Computed values

crystal & symmetry & theory & B_0 [GPa] \\
\hline
Pb5Se4Te & Immm & PET-OMat-S (machine-learned potential) & 43 \\
intermetallic NbRh2Al3 & P4/mmm & PET-OMat-S (machine-learned potential) & 167 \\